- B1-phase GaN with Zn occupying 12.5% and Sn occupying 12.5% of cation sites, no applied stress, one SQS realization with cell contents Ga₃₆Zn₆Sn₆N₄₈: HSE06 on r2SCAN+rVV10 geometries (remark: not checked against measurements) valence band offset relative to the wurtzite phase (anion-aligned) -0.17 eV, conduction band minimum relative to that of the wurtzite phase, anion-aligned -0.40 eV
- α-alumina (space group R3̄c), Ga_Al–Mg_Al, charge 0, spin 1/2, about C1 symmetry, nucleus: O with 3 Al at 1.86 to 1.95 Å and 1 Ga at 2.08 Å, 2.54 Å from the atom with the most spin: HSE06 isotropic part of the ¹⁷O hyperfine tensor -7.06 MHz, anisotropic ¹⁷O hyperfine coupling constant b (A∥ = a + 2b) -9.13 MHz, quadrupolar coupling constant χ of oxygen-17 2.61 MHz, quadrupole asymmetry parameter 0.54, spin density integrated over the atom's Voronoi cell 0.050 electrons, atomic s spin population ρs (PAW sphere) 0.001 electrons
- a-Ga-Zn-O (cation ratio Ga:Zn = 1:1), O atom (bonded to 2 Ga and 2 Zn; 2.98 Å from the defect) at interstitial H (charge -1; as H on metal; nearest metals Zn at 1.6 Å, Zn at 1.7 Å, Ga at 3.2 Å, Ga at 3.2 Å and Ga at 3.5 Å): r2SCAN (remark: not checked against measurements; a learned potential made the glass; usually not the lowest form at this charge; includes a lasting rearrangement of the glass; without the cell's charged background, about 0.2 eV higher per unit of positive charge; with the core hole its sign may differ) O 1s binding energy shift in the initial-state approximation, relative to the O mean in the pristine film 0.17 eV, defect-induced initial-state shift in the O 1s binding energy of the same atom 0.01 eV
- H-capped 4H-SiC(0001) with 9.2 H per nm² swapped for Br (one H on every top Si before exchange), removal of one surface atom as CBr4(g), A = 0.98 nm² per surface cell: RPBE//r2SCAN+rVV10 (remark: not checked against measurements; a rebuilt layer, which a real surface needn't reach; an upper bound; on the hexagonally stacked one of this polytype's two terraces) lowest-energy removal cost among the sites examined, any ligands taken off the surface 6.02 eV
- germanium, Mo_Ge, at the experimental lattice, charge 0, S = 1, approximate Td symmetry: PBEsol on HSE06 geometries total germanium spin population 0.32 electrons, total molybdenum spin population 1.68 electrons
- the aqueous oxidation of the Si-H bond of SiH2(GeH3)-H (a cluster model of SiGe) by peracetic acid with HF, 3 further explicit waters, etchant at 1 mol/L, its parts already together, multistep oxidation: ωB97M-V/SMD//B3LYP-D4 (remark: this method missed its lab check) largest free energy barrier at 25 °C measured from the reactants or any preceding minimum 139.6 kJ mol⁻¹, decadic logarithm of the Eyring–Polanyi rate per bond in s⁻¹ at 25 °C with the pre-formed etchant complex at 1 mol dm⁻³ -11.7
- a-InGaZnO₄ cooled at a rate of 3 × 10¹² K/s, O atom (neighbours Ga at 1.86 Å (which has 4 O), Ga at 1.98 Å (6 O), In at 2.19 Å (6 O); 2.5 Å from the defect) at interstitial H (charge -1; as H on metal; nearest metals In at 1.8 Å, Zn at 2.5 Å, Ga at 2.9 Å, In at 3.1 Å and Ga at 3.1 Å): LAK on r2SCAN geometries (remark: such values missed their lab check; a learned potential made the glass; usually not the lowest form at this charge; includes a lasting rearrangement of the glass) C_Q(¹⁷O) 5.16 MHz, η (EFG) 0.42
- the aqueous cleavage of the Ta-O bond of TaO(OH)2-OTaO(OH)2 (a cluster model of Ta2O5) by HF2⁻, 3 further explicit waters, etchant at 1 mol/L, a path on which the metal first binds the new group: ωB97M-V/SMD//B3LYP-D4 (remark: this method missed its lab check; includes the metal's uptake of water; the metal may hold too few waters; forms with a further bridge, which can be much lower, were left out) electronic energy of INT3 with respect to the isolated reactants, target bond still intact and a new group other than water coordinated to the metal -241.8 kJ mol⁻¹, electronic energy of TS4 relative to separated reactants, 2 H transfers -178.9 kJ mol⁻¹, electronic energy of the fourth intermediate relative to the separated reactants (with the bond whole and a new group other than water on the metal) -218.2 kJ/mol, ΔEel(TS5, Ta–O cleavage) vs. separated reactants -176.9 kJ mol⁻¹
- hexagonal rhenium (space group P6₃/mmc), freestanding 0.48 nm thick membrane with (101̄0) surface orientation, made, 4 atomic layers, both surfaces Re-terminated and cleaved 0.80 Å above the next layer, T = 300 K, transport along [0001]: PBEsol + non-self-consistent spin-orbit coupling on rescaled r2SCAN geometries (remark: not checked against measurements) G_ball/W 4.98 G₀/nm, G_ballistic/A 0.810 ×10¹⁵ S/m², ballistic conductance per area normalized to the bulk value 0.814, conductivity relative to bulk at the same constant relaxation time 0.633
- silicon, Au_Si–Ga_Si, charge 0, spin 1, about C3v symmetry, nucleus: Si with 4 Si at 2.35 to 2.36 Å, 5.94 Å from the atom with the most spin, mean of 6 alike: PBEsol on HSE06 geometries (remark: the ground state is unsure; the isotropic part lacks core polarization) ²⁹Si isotropic hyperfine coupling constant -9.33 MHz, ²⁹Si anisotropic HFCC A_aniso (A∥ = A_iso + 2A_aniso) -2.07 MHz
- interstitial H close to the interface of a nitrided SiO₂ layer on 4H-SiC(112̄0), distance to interface 1 = 2.3 Å, in a-SiO₂, CN(N) = 1 at q = +1, CN(Si) = 1 at q = -1: HISS (remark: one site in one model; shallow levels aren't counted; its depth differs with its charge) thermodynamically stable charge state with EF at the 4H-SiC valence band maximum 1 e, lowest-formation-energy charge state at the 4H-SiC conduction band minimum -1 e
- beta-silicon nitride, Hf_Si–Hf_Si, charge 0, atom: Hf with 5 N at 1.98 to 2.65 Å, part of the defect: r2SCAN ΔSCF (remark: such values missed their lab check, which had only other elements; the frozen core may make Hf's shifts 10 to 20% too large) Hf 4f core-level binding energy shift relative to substitutional Hf on the Si site in charge state 0 -0.14 eV, initial-state Hf 4f binding-energy shift with respect to the Hf_Si defect with charge 0 -0.10 eV, final-state contribution to the Hf 4f core-level shift relative to Hf on the Si site in charge state 0 -0.04 eV
- gas-phase reaction RuHF₄ + H₂ → RuH₂F₃ + HF: ωB97X-D3(BJ) length of the reacting Ru–F bond in the first reactant 1.83 angstrom, MBO of the reacting Ru–F bond in reactant 1 0.88, q_Hirshfeld(Ru) in the first reactant 0.88 e, length of the H-H bond of the second reactant that undergoes reaction 0.76 angstrom, Mayer bond order of the reacting H–H bond in the second reactant 1.00
- monoclinic hafnium oxide, Ba_Hf–V_O, 3-coordinate O site, mean O–Hf bond length 2.08 Å, spin-only moments 1 μB (charge +1) and 0 μB (charge 0): HSE06 (remark: one charge is never the lowest (negative U)) generalised configuration coordinate offset ΔQ between the +1 and 0 charge states 3.03 amu^½ Å, largest single-atom relaxation between charge states +1 and 0 0.30 angstrom
- O vacancy with added N near the amorphous Al₂O₃/amorphous InGa₃Zn₂O₈ interface, 1.1 Å into the a-InGa₃Zn₂O₈ from interface 1: r2SCAN (remark: one site in one model; the glass itself may hold the carrier; includes a wider rearrangement of the stack; the same calculation in HSE06 missed its lab check) Fermi level above the amorphous InGa₃Zn₂O₈ VBM at which charge states +3 and +2 have equal formation energy 1.09 eV
- In-Ga-Zn oxide (amorphous, 3:1:1 metal atomic ratio), In atom (bonded to 5 O; to 6 O without the defect; 2.58 Å from the defect) at an O vacancy holding one H (charge -1; as H on metal; the missing O was bonded to 4 In; nearest metals In at 2.2 Å, In at 2.3 Å, In at 2.5 Å, In at 2.6 Å and Ga at 3.5 Å): r2SCAN (remark: such values missed their lab check, which had only other elements; a learned potential made the glass; it may ionize in a larger cell; metals trap two of the electrons, and in HSE06 such forms are almost never as stable as charge +1) QCC C_Q for In-115 -181 MHz, η (EFG) 0.79